First-principles data

Q: What does PBEsol+SOC give for the CaMnAsH (1 0 0) surface [P4/nmm, no. 129] (slab thickness = 3.8 Å)?
A: The net moment is 0.84 μB per atom.

Task: estimate the DFT-r2SCAN result for the perovskite gadolinium nickelate (1 0 0) surface [Pnma, no. 62] (slab thickness = 5.5 Å).
Answer: net moment 1.60 μB per atom